Computed values

formula	symmetry	theory	calculated VBM–CBM gap [eV]
ZnTa2S6	#136	DFT (r2SCAN)	0.0